DFT results

Mn2CrGeS6 (R3) / HSE06 / density of states within about 0.2 eV of the Fermi level 0.315 states/eV per atom / spin polarisation near the Fermi level 16.32 % / largest spin moment on one atom 4.162 μB